Calculated properties

## Ga2O3 with an amorphous structure, O atom (neighbours Ga at 1.85 Å (which has 4 O), Ga at 1.89 Å (5 O), Ga at 1.91 Å (3 O); 3.06 Å from the defect) at an O vacancy (charge +1; the missing O was bonded to 3 Ga; nearest metals Ga at 1.8 Å, Ga at 2.1 Å, Ga at 3.0 Å, Ga at 3.2 Å and Ga at 3.3 Å)
r²SCAN results
remark: not checked against measurements; a learned potential made the glass; this form is never the stable one in HSE06
¹⁷O isotropic hyperfine coupling constant: -65.4 MHz
oxygen-17 principal hyperfine parameter A of smallest magnitude: -51.5 MHz
principal ¹⁷O hyperfine coupling constant of intermediate magnitude: -51.7 MHz
principal ¹⁷O HFCC (largest in magnitude): -93.2 MHz

## gas-phase reaction SiCl2(py) → SiCl2 + pyridine, py: pyridine
a collision-limit estimate on PBE0-D3(BJ) results
remark: not checked against measurements
upper-bound log10 k(p→∞) at 200 °C, with k in s⁻¹: 6.5
upper-bound log10 k(p→∞) at 300 °C, with k in s⁻¹: 8.6
upper-bound log10 k(p→∞) at 400 °C, with k in s⁻¹: 10.0

## gas-phase dissociation HNMe2⁺ → CH2NHMe⁺ + H, parent molecule: dimethylamine
ωB97M-V//ωB97X-D3(BJ) results
remark: not checked against measurements
E_diss at 0 K: 1.49 eV

## bare TiN(100), 1,3-dimethylimidazol-2-ylidene adsorbed, 1.16 nm² cell
r2SCAN+rVV10 results
supercell dipole moment change due to adsorption, positive when the positive end points to the vacuum: 0.71 e Å
Δφ on adsorption: -1.12 eV
zero-point energy correction to the adsorption energy: 0.05 eV
entropy of adsorption in the harmonic approximation at 250 °C and 1 bar: -183 J/(mol K)